{"compound": "In_3 on 2D hexagonal BN (monolayer)", "system": "lowest-energy structure found, unreacted with the surface", "method": "r2SCAN+rVV10", "remark": "this method missed its lab check", "cluster binding energy per atom vs. separated adatoms on the surface (positive = bound) [eV]": 0.89, "single-atom removal energy, referenced to an isolated adatom on the surface [eV]": 1.33, "mean adsorption energy per atom relative to free atoms (positive = exothermic) [eV]": 1.21}
{"compound": "Cu_2 cluster on the clean GaAs(110) surface", "system": "lowest-energy structure found, unreacted with the surface", "method": "GGA-PBEsol", "remark": "the same calculation in r2SCAN+rVV10 missed its lab check; an atom lies within the surface; a cluster reacted with the surface in this method", "cluster binding energy per atom vs. separated adatoms on the surface (positive = bound) [eV]": 0.55, "single-atom removal energy, referenced to an isolated adatom on the surface [eV]": 1.09, "excess energy per atom relative to the bulk metal [eV]": 1.03, "mean adsorption energy per atom relative to free atoms (positive = exothermic) [eV]": 3.05}